compound; system; functional; remark; result
O vacancy near the amorphous HfO₂/amorphous InGaZn₄O₇ interface; distance from interface 1 into the amorphous InGaZn₄O₇: 6.7 Å; HSE; "one site in one model; a metastable level; the glass itself may hold the carrier; this method missed its lab check"; transition level above valence band of amorphous InGaZn4O7 (+1/0) 1.77 eV
oxygen vacancy with incorporated nitrogen near the interface between amorphous Al₂O₃ and the amorphous InGaZn₄O₇ beneath it; distance from interface 1 into the amorphous InGaZn₄O₇: 2.2 Å; HISS; "one site in one model; a metastable level in HSE06; the glass itself may hold the carrier; includes a wider rearrangement of the stack; the same calculation in HSE06 missed its lab check"; transition level above valence band of amorphous InGaZn4O7 (+2/+1) 2.55 eV